crystal, symmetry, functional, remark, result, measured
tetragonal CdPb, "P4/mmm, tetragonal", MACE-MPA-0 (machine-learned potential), -, atomic volume 27.8 Å3/atom, -
tetragonal CaGaC, "P4/nmm, tetragonal", PBEsol, without LO-TO splitting, highest-frequency Γ mode without LO–TO splitting 638 cm⁻¹, -
rhombohedral TlBiS2, "R-3m, rhombohedral", HSE06, -, computed minimum direct band gap 0.674 eV, band gap = 0.4 eV
cubic ordered Sn0.625Si0.375, "P-43m, cubic", GFN1-xTB (tight binding), -, atomic volume 28.9 Å3/atom, -